Formula, Symmetry, Functional, Result
tetragonal palladium gold telluride Pd9AuTe2, P4/mmm, DFT (r2SCAN), Pd 4d PDOS at E_F (states/eV/Pd atom) 0.54; Au 5d PDOS at E_F (states/eV/Au atom) 0.11; Te 5s PDOS at E_F (states/eV/Te atom) 0.040; Te 5p PDOS at E_F (states/eV/Te atom) 0.75
tetragonal YZr2Zn3 intermetallic, P4/mmm, DFT (r2SCAN), Y 4d PDOS at E_F (states/eV/Y atom) 1.13; Zr 4d PDOS at E_F (states/eV/Zr atom) 0.81; Zn 3d PDOS at E_F (states/eV/Zn atom) 0.013